First-principles data

HSE06+D3 run on orthorhombic C2N2 (Pbca), (001)-plane biaxial strain: +1% finished: calculated smallest direct gap = 6.264 eV